Computed values

At the HSE06 + spin-orbit coupling level, p-type conduction in ilmenite-type CuVO₃ (No. 148) shows a highest power factor over relaxation time (300 K) of 35 ×10¹⁰ W/(m K² s), a highest power factor over relaxation time (600 K) of 35 ×10¹⁰ W/(m K² s) and a highest power factor over relaxation time (900 K) of 32 ×10¹⁰ W/(m K² s).

At the r²SCAN level, Ba₆Mg₁₁F₃₄ (No. 2) shows a rms displacement at 298 K (Ba, a) of 0.097 Å, a rms displacement at 298 K (Ba, b) of 0.089 Å, a rms displacement at 298 K (Ba, c) of 0.093 Å, a rms displacement at 298 K (Mg, a) of 0.082 Å, a rms displacement at 298 K (Mg, b) of 0.081 Å and a rms displacement at 298 K (Mg, c) of 0.082 Å.

At the r²SCAN level, LaBiO₃ (No. 62) shows a mean on site force constant (La) of 159 N/m, a mean on site force constant (Bi) of 251 N/m and a mean on site force constant (O) of 116 N/m.

According to HSE06 + spin-orbit coupling, electrons in AgGaTeS (Cc) has a highest power factor over relaxation time (300 K) of 1.5 ×10¹⁰ W/(m K² s), a highest power factor over relaxation time (600 K) of 4.1 ×10¹⁰ W/(m K² s) and a highest power factor over relaxation time (900 K) of 7.2 ×10¹⁰ W/(m K² s).